Simulation summary

r2SCAN predicts that an O atom (bonded to 3 In and 1 Zn; 3.16 Å from the defect) at interstitial H (charge -1; as H on metal; nearest metals In at 1.9 Å, In at 2.3 Å, Zn at 2.6 Å, Zn at 2.9 Å and In at 3.2 Å) in amorphous In-Zn oxide (In:Zn = 5:1) (remark: not checked against measurements; a learned potential made the glass; usually not the lowest form at this charge; without the cell's charged background, about 0.2 eV higher per unit of positive charge; with the core hole its sign may differ) has an O 1s BE shift (initial state only) vs. mean O BE of the defect-free film of 0.29 eV and an O 1s binding energy shift without final-state effects, relative to the same atom in the absence of the defect of 0.02 eV.